Calculated properties

Formula; Space group; System; Theory; Remark; Result; measured
Zr2AlSc2N5; C2/m, No. 12; spin-orbit: if heavy; phonons alone in r2SCAN, at 300 K; -; "phonon-limited electrical resistivity at 300 K (r2SCAN, including any spin-orbit correction) 19.49 micro-ohm cm; electron mean free path λ at 300 K (r2SCAN, with any SOC correction) 7.5 nm"; -
Nb3TeI3Cl4; P3m1, No. 156; -; DD-r2SCANH with spin-orbit coupling; -; calculated energy gap 1.59 eV; -
TiV2Cu; P4/nmm; (104) surface; r²SCAN; -; work function Φ 4.48 eV; -
W3O7N; Amm2, No. 38; -; r²SCAN; -; polarization contrast in reflectance at 555 nm 8 points; -
Cs2AuH2I; P4/mmm; (101) surface; r2SCAN+rVV10; -; E_surf 0.27 J m-2; -
LaMnBiO; P4/nmm; temperature: 300; Boltzmann equation in r2SCAN; without scattering by spins; "directionally averaged lattice thermal conductivity κL at 300 K from the r2SCAN phonon BTE 4.47 W/mK; smallest principal value of the lattice thermal conductivity tensor at 300 K calculated with the r²SCAN functional 2.84 W/mK; κph anisotropy (most conductive over least conductive direction) at T = 300 K in r2SCAN 1.9"; -
ZrCdTe2I2; P-3m1, No. 164; -; r2SCAN+D4; -; enthalpy of formation -0.88 eV per atom; -
Cu2Ag2Sn; P21/m; -; r2SCAN+rVV10; -; "transport spin polarization (negative if minority spins dominate) 0.00 %; √⟨v_F²⟩ 10.92 10⁵ m/s; minimum directional plasma frequency 6.28 eV; resistivity–MFP product 10.9 10⁻¹⁶ Ω m²; product of bulk resistivity and mean free path along the most favourable axis 8.8 10⁻¹⁶ Ω m²; resistivity × electron MFP, worst axis 13.8 10⁻¹⁶ Ω m²"; -
Dy2Al2TeSe5; Amm2; -; r2SCAN+D4; -; "modulus of elasticity in shear 39 GPa; elastic modulus 102 GPa"; -
Sr3CaO4; Pm-3m; -; r2SCAN, harmonic; -; "minimum optical phonon frequency at q = 0 (r2SCAN, imaginary given as negative) 87 cm⁻¹; maximum Γ-point phonon frequency ω_max (r²SCAN, no non-analytic term correction) 348 cm⁻¹; lowest cell-doubling phonon frequency (r2SCAN, negative if imaginary) 93 cm⁻¹; r2SCAN most negative phonon frequency (0 if no imaginary modes) 0 cm⁻¹; highest phonon frequency calculated with r2SCAN 494 cm⁻¹; first moment of the normalized r2SCAN phonon density of states 231 cm⁻¹"; -
Al2Hf; Fd-3m, No. 227; -; r²SCAN; -; "calculated density 7.52 g/cm3; formation energy with respect to competing phases -47 meV atom⁻¹; cohesive energy Ec 5.02 eV per atom; density of states at the Fermi level 0.23 per eV per atom"; Al2Hf (P63/mmc): density = 7.532 g/cm³ (X-ray)
Sn4Si2TeSe2S5; P1, No. 1; -; r2SCAN+rVV10; -; bulk modulus B 22 GPa; -
lithium indate; R-3m, No. 166; -; HSE; -; mean atomic volume 10.9 Å3/atom; -
Al2PdCuO4; R-3m, No. 166; -; r²SCAN; -; "width of the spectral range with hyperbolic behavior 0.59 eV; CIELAB chroma C*ab 4; perceptual lightness L* 47; red–green coordinate a* -4; CIELAB b* 0.0; minimum plasma frequency over polarization directions 0.03 eV"; -
LiMgPtCd; F-43m; -; r2SCAN+rVV10; -; enthalpy of formation -0.55 eV per atom; -
ZnLa2PbS5; I4/mcm, No. 140; -; HSE; -; calculated lowest direct bandgap 2.19 eV; -
zircon-type lutetium vanadate; -; temperature: 300; r²SCAN; -; "r2SCAN-BTE phonon thermal conductivity at 300 K, maximised over all directions 7.48 W/mK; isotope-pure κph at T = 300 K, averaged over directions (BTE, r2SCAN) 6.82 W/mK; proportion of heat-carrying phonon scattering due to four-phonon interactions in an r2SCAN BTE calculation at 300 K 6.9 %; phonon MFP at 50% of cumulative κL at 300 K from the Boltzmann transport equation with r2SCAN 27.5 nm; κph,a (300 K, r2SCAN BTE) 6.48 W/mK; component of the lattice thermal conductivity tensor along b at 300 K (DFT-r2SCAN, BTE) 6.48 W/mK"; thermal conductivity = 7.5 W/(m K) (single crystal, along a, undoped, approximate literature average)
LiC6; P6/mmm, No. 191; -; r2SCAN+rVV10; -; net magnetization 0.00 μ_B/atom; -
Na2PbNiO4; C2/c; temperature: 300; Boltzmann equation in r2SCAN+U; -; "r2SCAN+U average phonon linewidth-to-frequency ratio at 300 K 2.7 %; wave-like tunneling fraction of the lattice thermal conductivity at 300 K from the Boltzmann transport equation with r2SCAN+U 9.57 %"; -
TcIrSi3; Pbcn; -; GGA-PBEsol; -; "calculated density 8.90 g/cm3; formation energy with respect to competing phases -2 meV atom⁻¹"; -
Ga2SrAs2O; R3m, No. 160; -; r2SCANh; -; mean atomic volume 21.3 Å3/atom; -
Cd2AsP; P21/c, No. 14; -; HSE; -; calculated lowest direct bandgap 1.07 eV; -
chalcopyrite zinc germanium diarsenide; -; temperature: 300; r²SCAN; -; κL along c at 300 K (r2SCAN-BTE) 20.13 W/mK; thermal conductivity = 0.11 W/(cm K) (300 K)
OsRuReB6; Ama2, No. 40; -; r²SCAN; -; net magnetization 0.00 μ_B/atom; -
LiMg2Ag; Fm-3m; (110) surface; r²SCAN; -; E_surf 0.89 J m-2; -
ScY3O6; Ia-3, No. 206; -; r2SCAN0; -; calculated energy gap 6.43 eV; -
PtPdS2; Pmmm, No. 47; temperature: 300; r²SCAN; -; κL along c at 300 K (r2SCAN-BTE) 43.58 W/mK; -
GeIr2S3; P21, No. 4; -; r2SCAN+rVV10; -; enthalpy of formation -0.54 eV per atom; -
BeZnCuAg3Si2Se7S; P1, No. 1; -; r2SCANh; -; calculated energy gap 2.28 eV; -
Ti3ZrO8; P2, No. 3; -; r2SCANh, of the electrons alone, at long wavelengths; -; "birefringence 0.185; refractive index 2.376"; -
Ga2Nd4O9; P21/c, No. 14; -; HSE; -; "calculated density 6.12 g/cm3; formation energy with respect to competing phases 2 meV atom⁻¹"; -
SrBeI4; Pnma; -; r2SCAN+rVV10; -; net magnetization 0.00 μ_B/atom; -